Simulation summary

formula  space group  method  remark  mixing energy relative to YRe₂SiC and YRe₂GeC in the Cmcm structure [meV atom⁻¹]
C₂GeRe₄SiY₂  Amm2, No. 38  DFT (PBEsol)  doubtful: the cell and its end members may not have kept one structure  -1.018